First-principles data

Hf$_2$ZrBa$_3$O$_9$ (P4/mmm), +3% uniaxial strain along [001], other dimensions held | HSE06@PBE | theoretical E$_g$ (direct) 5.366 eV
PtMn (P4/mmm), at 10 GPa, started as Cmmm | DFT-PBE (remark: doubtful: it includes the strain energy of another functional's geometry) | relative enthalpy ΔH (vs. CsCl-type) -30.48 meV per atom
Si$_6$CGe$_5$ (P3m1), -0.8% biaxial strain in the (0001) plane | DFT-PBE | density of states within about 0.4 eV of the Fermi energy 0.082 states/eV per atom | elastic strain energy 1.634 meV per atom | mean in-plane stress σ$_∥$ (positive = tensile) -1.548 GPa
Ge$_6$SSe$_5$ (P2/m) | SevenNet-l3i5 (machine-learned potential) | G$_H$ 32.71 GPa | modulus of elasticity (Hill average) 82.22 GPa | Poisson's ratio (Voigt–Reuss–Hill average) 0.257 | aggregate compressional wave velocity V$_P$ 4.342 km s⁻¹ | transverse sound velocity v$_t$ of the polycrystalline aggregate 2.483 km s⁻¹ | Θ$_D$ (elastic) 290.9 K